DFT results

Mo$_{2}$N (dimolybdenum nitride) (space group No. 141), unsupported (100) film with a thickness of 0.85 nm, made, 4 atomic layers thick, [001] transport direction, T = 300 K; PBEsol + non-self-consistent spin-orbit coupling on rescaled r2SCAN geometries (remark: not checked against measurements); ballistic conductance per unit width G/W: 4.37 G₀/nm; ballistic conductance normalised to cross-sectional area: 0.401 ×10¹⁵ S/m²; specific ballistic conductance (G/A) divided by its bulk value: 0.456; bulk-normalized conductivity (CRTA, same τ as bulk): 0.252
a Ge dangling bond (backed by three Ge) near the interface of Al2O3 on Ge(001), 0.7 Å into the Ge from interface 1, the upper (001) face of Ge against Al2O3, total charge 0, reaction: Ge• + NH3 → Ge-NH2 + H; HSE06 + transition-state theory with a kT/h prefactor (remark: one path at one site in one model; the bonds that change differ from those named; the released atom ends up bonded, not free; a carrier stays in the bands, so the reacting atoms have another charge; not checked against measurements); log10 of the forward rate constant (s⁻¹) from the ZPE-corrected barrier at 125 °C: -3.1; log10 of the forward rate constant (s⁻¹) from the ZPE-corrected barrier at 400 °C: 3.6; log10 k_−1 (k_−1 in s⁻¹, reverse step, ZPE-corrected) at 125 °C: -8.3; log10 k_−1 (k_−1 in s⁻¹, reverse step, ZPE-corrected) at 400 °C: 0.6
4H-carborundum, missing silicon atom complexed with phosphorus substituting for silicon, 4H polytype, charge -1, Cs symmetry, atom: the defect's P, with 4 C as neighbours; r2SCAN; ω$_{E}$ (stiffest axis, all other atoms clamped): 584 cm^-1; Einstein-oscillator wavenumber ν̃_E for one atom vibrating along its second-stiffest axis in an otherwise rigid lattice: 505 cm^-1; Einstein wavenumber along the softest principal axis (all other atoms fixed): 470 cm^-1
tetragonal rutile tin(IV) oxide, technetium substituting for tin, charge +2, spin 1/2, about D2h symmetry, nucleus: O with 1 Tc at 1.89 Å and 2 Sn at 2.21 Å, 1.89 Å from the atom with the most spin, mean of 2 alike; HSE06; principal component of A(¹⁷O) with the smallest absolute value: 0.16 MHz; oxygen-17 hyperfine interaction tensor eigenvalue with the middle absolute value: -1.07 MHz; principal component of A(¹⁷O) with the largest absolute value: 7.15 MHz; core correction A$_{1c}$ to the ¹⁷O Fermi-contact hyperfine coupling: -3.90 MHz